First-principles data

1. ScBi$_2$FeO$_6$ in R3, uniaxial strain ε = -0.75% along [0001]: DFT-PBEsol (remark: not the ground state) softest optical mode frequency at q = 0 (negative if unstable) 83.97 cm^-1
2. WSiAs in P4/nmm: DFT-PBE softest optical mode frequency at q = 0 (negative if unstable) 111.0 cm^-1
3. ZrNbFe$_2$ in Amm2: PET-OMat-S (machine-learned potential) (remark: doubtful: it relaxed to a cell whose proportions differ from the given one's by over 8%) softest optical mode frequency at q = 0 (negative if unstable) 136.0 cm^-1
4. B2 ScRu in Pm-3m, +1.5% biaxial strain in the (001) plane, other dimensions held: CHGNet 0.3.0 (machine-learned potential) softest optical mode frequency at q = 0 (negative if unstable) 53.08 cm^-1
5. alpha-LiAlO$_2$ in R-3m, biaxially strained by +1% in the (0001) plane, cell otherwise fixed: DFT-PBEsol softest optical mode frequency at q = 0 (negative if unstable) 244.7 cm^-1, mean high-frequency relative permittivity 3.129
6. Mn$_3$Co in P4/mmm: PET-OMat-S (machine-learned potential) softest optical mode frequency at q = 0 (negative if unstable) 53.43 cm^-1
7. SrCa2F6 in P-3m1: DFT-PBEsol softest optical mode frequency at q = 0 (negative if unstable) 95.86 cm^-1, mean high-frequency relative permittivity 2.314
8. SnSi7 in Amm2, -1% biaxial strain in the (001) plane: GFN1-xTB (tight binding) softest optical mode frequency at q = 0 (negative if unstable) 43.72 cm^-1
9. SiC in P6$_3$/mmc: DFT (LDA) softest optical mode frequency at q = 0 (negative if unstable) 33.95 cm^-1
10. SiGe in P-6m2: DFT-PBE softest optical mode frequency at q = 0 (negative if unstable) 51.54 cm^-1
11. Mg$_2$CdZnS$_4$ in I-42m, (001) biaxial strain, ε = -2.4%: DFT-PBE softest optical mode frequency at q = 0 (negative if unstable) 75.02 cm^-1, mean high-frequency relative permittivity 4.922, n$_∞$ (orientational average) 2.219, birefringence (n$_e$ − n$_o$) -0.012
12. La$_2$PbHfO$_6$ in R-3: SevenNet-0 (machine-learned potential) softest optical mode frequency at q = 0 (negative if unstable) 74.36 cm^-1
13. ReSSe in P-3m1: optB88-vdW softest optical mode frequency at q = 0 (negative if unstable) 29.15 cm^-1
14. TiTaAl$_6$ in P4/mmm: EAM (force field) softest optical mode frequency at q = 0 (negative if unstable) 86.16 cm^-1
15. beta-PtO$_2$ in Pnnm, (001) biaxial strain, ε = -1.2%: PET-OMat-S (machine-learned potential) softest optical mode frequency at q = 0 (negative if unstable) 174.8 cm^-1
16. β-Na$_3$PS$_4$, uniaxial strain ε = +3% along [111]: DFT-PBEsol softest optical mode frequency at q = 0 (negative if unstable) 73.64 cm^-1, mean high-frequency relative permittivity 4.364, n$_∞$ (orientational average) 2.089, birefringence (n$_e$ − n$_o$) -0.012
17. Cu$_2$O in Pn-3m, (111) biaxial strain, ε = +1.2%: revPBE+D3 softest optical mode frequency at q = 0 (negative if unstable) 55.34 cm^-1
18. Ir$_2$NiSi$_6$ in Immm: MACE-MPA-0 (machine-learned potential) softest optical mode frequency at q = 0 (negative if unstable) 75.86 cm^-1
19. Li$_5$NCl$_2$ in R-3m, uniaxial strain ε = -1.5% along [1-100]: DFT-PBEsol softest optical mode frequency at q = 0 (negative if unstable) 103.6 cm^-1, mean high-frequency relative permittivity 3.737, n$_∞$ (orientational average) 1.933
20. 2H-WSSe: PET-OMat-S+D3(BJ) (machine-learned potential) softest optical mode frequency at q = 0 (negative if unstable) 23.35 cm^-1
21. K$_2$SbNbO$_6$ in Fm-3m: DFT-PBE softest optical mode frequency at q = 0 (negative if unstable) 116.7 cm^-1
22. Li$_2$SnTeO$_6$ in R3: MACE-MPA-0+D3(BJ) (machine-learned potential) softest optical mode frequency at q = 0 (negative if unstable) 180.9 cm^-1
23. 3R graphite (C): vdW-DF-cx softest optical mode frequency at q = 0 (negative if unstable) 789.5 cm^-1
24. Ru$_{11}$Mo in Pmm2: SevenNet-0 (machine-learned potential) softest optical mode frequency at q = 0 (negative if unstable) -114.6 cm^-1